Simulation summary

When the gas-phase dissociative ionization e⁻ + EtNH2 → NH2CH2CH2⁺ (rearranged) + H + 2 e⁻ (parent molecule: ethylamine) is calculated with B2GP-PLYP-D3(BJ)//ωB97X-D3(BJ) (remark: this method's mean absolute error is over its lab check's limit), the thermodynamic threshold (T = 0 K) is 9.43 eV. When gas-phase negative ion formation via e⁻ + SnH2F → SnH2⁻ + F is calculated with B2GP-PLYP-D3(BJ)//ωB97X-D3(BJ) (remark: not checked against measurements), the thermodynamic threshold (T = 0 K) is 2.72 eV. When the GeClI + I⁻ channel of DEA to gaseous GeClI2 is calculated with ωB97M-V//ωB97X-D3(BJ) (remark: not checked against measurements), the thermodynamic threshold (T = 0 K) is -2.10 eV. We ran ωB97M-V//ωB97X-D3(BJ) on the gas-phase dissociative electron attachment e⁻ + ZrCl(OMe)2 → ZrCl(OMe)⁻ + OCH3 (remark: not checked against measurements) and found that its thermodynamic threshold (T = 0 K) is 4.08 eV. We ran ωB97M-V//ωB97X-D3(BJ) on the gas-phase ion-pair formation e⁻ + ZnH(NMe2) → Zn(NMe2)⁺ + H⁻ + e⁻ (remark: not checked against measurements) and found that its thermodynamic threshold (T = 0 K) is 10.03 eV. When CH(g) + e⁻ → C(g) + H⁻(g) is calculated with ωB97M-V//ωB97X-D3(BJ) (remark: not checked against measurements), the thermodynamic threshold (T = 0 K) is 2.70 eV. When the gas-phase ion-pair formation e⁻ + Si2Me6 → SiMe3⁺ + SiMe3⁻ + e⁻ is calculated with CCSD(T)//ωB97X-D3(BJ) (remark: not checked against measurements), the thermodynamic threshold (T = 0 K) is 8.79 eV. We ran CCSD(T)//ωB97X-D3(BJ) on the SiOBr⁺ + H + 2e⁻ channel in electron ionization of gaseous Si(O)HBr (remark: not checked against measurements) and found that its thermodynamic threshold (T = 0 K) is 12.50 eV. When the gas-phase dissociative electron attachment e⁻ + AsF2Br → AsFBr⁻ + F is calculated with B2GP-PLYP-D3(BJ)//ωB97X-D3(BJ) (remark: not checked against measurements; a ground state's spin is unsure), the thermodynamic threshold (T = 0 K) is 3.15 eV. We ran ωB97M-V//ωB97X-D3(BJ) on the gas-phase dissociative ionization e⁻ + MnMe(CO)3 → Mn(CO)3⁺ + CH3 + 2 e⁻ (remark: not checked against measurements; a ground state's spin is unsure) and found that its thermodynamic threshold (T = 0 K) is 8.37 eV. We ran B2GP-PLYP-D3(BJ)//ωB97X-D3(BJ) on the process SiFCl(g) + e⁻ → SiF(g) + Cl⁺(g) + 2e⁻ (remark: not checked against measurements) and found that its thermodynamic threshold (T = 0 K) is 17.46 eV. We ran ωB97M-V//ωB97X-D3(BJ) on the TaHF3⁺ + H + 2e⁻ channel in electron ionization of gaseous TaH2F3 (remark: not checked against measurements) and found that its thermodynamic threshold (T = 0 K) is 10.46 eV.